Calculated properties

Within HSE06 hybrid DFT, PdS2O7 in P-4n2 is found to have a theoretical band gap of 1.53 eV.